Computed values

HSE06 on r2SCAN+rVV10 geometries gives a free-standing (010) film of 6 cation layers cut from non-polar orthorhombic (Pbcn) ZrO2 (indexed on a 5.0 × 5.6 × 5.2 Å cell, with 1 H2O taken up on each face per 26 Å² cell) (remark: not checked against measurements; the Pbcn crystal isn't quite a minimum; it may have no barrier to the lower form; sensitive to the arrangement of H; only metastable) an abs. face-to-face vacuum-level offset of 0.01 eV.
PBEsol on r2SCAN+rVV10 geometries predicts that a substrate-free Hf₀.₅Zr₀.₅O₂ film 6 cation layers thick, cut parallel to the (100) plane of the antipolar Pbca crystal (indexed on a 10.0 × 5.2 × 5.1 Å cell, Hf and Zr in alternate planes, with 1 HF taken up on each face per 27 Å² cell) (remark: not checked against measurements; sensitive to the arrangement of H) has an abs. face-to-face vacuum-level offset of 0.02 eV.